When Ti₂AlSi₃ (Amm2) is calculated with r²SCAN+rVV10, the magnetic moment is 0.0 μB/atom. We ran r²SCAN+rVV10 on Ag₂BeSiSe₄ (I4̄) and found that its lattice thermal conductivity along the most conductive direction at 300 K (BTE, r2SCAN) is 0.88 W/(m K). When a (101̄)-oriented Tl₂Mn₃Te₆ surface (C2/m) is calculated with DFT (r2SCAN), the work function is 4.8 eV. We ran hybrid DFT (HSE06) on La₂GeH₂ (I4/mmm) and found that its magnetic moment is 0.0 μB/atom. We ran r²SCAN+rVV10 on ThAsSe (P4/nmm) and found that its bulk elastic modulus is 95 GPa. When a (012)-oriented Ag₂SbSe₃ surface (Pnma) is calculated with r²SCAN+rVV10 (remark: perhaps lowered by a distortion), the surface energy γ is 0.5 J/m^2. When NdScSi (I4/mmm) is calculated with r²SCAN+rVV10, the bulk elastic modulus is 74 GPa. We ran DFT (r2SCAN) on the (122) surface of FeCo2B (Pnma) and found that its surface energy γ is 2.8 J/m^2. We ran r²SCAN+rVV10 on a (112̄1)-oriented Zr₆MnBi₂ surface (P6̄2m) and found that its surface energy γ is 1.7 J/m^2. We ran DFT (r2SCAN) on Ag₅InSn (C2/c) and found that its cell volume per atom is 19 A^3/atom. We ran DFT (PBEsol) on Cu₂SiSe₃ (Cc) (temperature: 300) and found that its largest principal value of the PBEsol BTE lattice thermal conductivity tensor at 300 K is 4.42 W/(m K), its κl,avg (300 K, isotopically pure, BTE, PBEsol) is 4.31 W/(m K), its relative contribution of four-phonon processes to the scattering of heat-carrying modes at 300 K, from the Boltzmann transport equation with the PBEsol functional is 16.3 %, its phonon mean free path at 50% cumulative lattice thermal conductivity at 300 K (BTE, PBEsol) is 149.2 nm, its phonon thermal conductivity in the a direction at 300 K from the BTE with PBEsol force constants is 4.12 W/(m K) and its BTE-calculated LTC parallel to the b axis at 300 K using the PBEsol functional is 4.37 W/(m K). When ordered Cd₀.₇₅Zn₀.₂₅Se (P4̄3m) is calculated with DD-RSH-CAM with spin-orbit coupling, the calculated electronic band gap is 2.1 eV. We ran DFT (r2SCAN) on CaMg8Cu4 (I4/mmm) and found that its calculated electronic band gap is 0.0 eV. We ran DFT (r2SCAN) on FeSi2 (Cmce) (temperature: 600, carriers: holes, doping: 19) and found that its second-best-axis μp at 600 K computed with AMSET is 39 cm²/Vs, its ratio of POP to total scattering rate for holes in the pristine crystal at T = 600 K is 98 %, its hole POP scattering rate at 600 K (undoped crystal) is 41.3 per ps, its AMSET-calculated mobility at 600 K for a hole concentration of 10¹⁹ cm⁻³ is 33 cm²/Vs, its AMSET-predicted p-type electrical conductivity at a carrier density of 10¹⁹ cm⁻³ and T = 600 K is 53 S/cm and its AMSET best-axis power factor S²σ at optimal hole doping at 600 K is 28.0 μW/(cm K²). When YBiSn₂O₇ (Imma) is calculated with hybrid DFT (HSE06), the calculated electronic band gap is 4.2 eV. We ran DFT (r2SCAN) on TiSi₂O₆ (C2/c) and found that its electronic contribution to the dielectric constant from r2SCAN is 3.39. We ran r²SCAN+U on Ba₄Cu₂Sc₂O₉ (Fmmm) and found that its enthalpy of formation is -2.8 eV per atom. We ran DFT (r2SCAN) on a (331)-oriented MnFeCo₂ surface (Fm3̄m) and found that its work function is 4.3 eV. We ran r²SCAN+rVV10, from the optical spectrum on HfNb₂Mo (Immm) and found that its free-carrier plasma frequency ωp is 6.09 eV. When Ti₃PdAl₄ (P4/mmm) is calculated with DFT (r2SCAN), the net transport spin polarization along the majority-spin direction is 0.00 %, the ħω_p (minimum over directions) is 3.70 eV, the max. eigenvalue of the ωp tensor is 4.04 eV, the ρλ product is 13.2 10⁻¹⁶ Ω m², the ρ × λ (best axis) is 12.0 10⁻¹⁶ Ω m² and the (ρλ)_max (worst axis) is 16.2 10⁻¹⁶ Ω m². When In2TiO5 (Pnma) is calculated with r²SCANh, the calculated electronic band gap is 3.6 eV. When a (210)-oriented L21 Cu₂TiIn surface is calculated with DFT (r2SCAN), the surface energy γ is 1.7 J/m^2. We ran phonons at Γ and the response to a field (r²SCAN+U) on Zn₂WO₄ (C2/c) and found that its AMSET input static dielectric constant ε0 is 19.6 and its effective polar phonon energy is 42 meV. When Er₂GaTe (C2/m) (temperature: 300) is calculated with Boltzmann equation in r²SCAN, the average frequency-normalised phonon linewidth at 300 K (Boltzmann transport, r2SCAN) is 2.87 % and the relative coherence contribution to the lattice thermal conductivity at 300 K (BTE, r2SCAN) is 8.83 %.